We ran PBEsol ΔSCF on HSE06 geometries on a Hf atom (bonded to 6 O at 2.04 to 2.17 Å; 2.2 Å from the defect's centre; 6.2 Å into the monoclinic HfO2 from the other interface) at an O vacancy (charge +1; spin moment 1 μB; 5.9 Å into the monoclinic HfO2 from the interface) in a stack of interface model of monoclinic HfO$_{2}$(001) on a-SiO$_{2}$ (remark: atoms' shifts narrowly missed their lab check; one small model of the interface; includes a move of the unpaired electrons, which photoemission may not show; the frozen core made Hf's shifts 21% too large in test molecules) and found that its final-state component of the Hf 4f CLS vs. the mean line in the interior of pristine m-HfO$_{2}$ is -0.27 eV.